Within B3LYP-D4/C-PCM with no outer waters, [Co(C2H2N3)(H2O)5]⁺ in aqueous solution (octahedral, quartet, ligand bound by 1 ring N; ligand, in any protonation state: 1,2,3-triazole) is found to have a bond distance from Co to the endocyclic N atom of the ligand of 2.049 angstrom, a shortest Co–O(water) distance of 2.126 angstrom and a longest Co–OH2 bond length of 2.164 angstrom.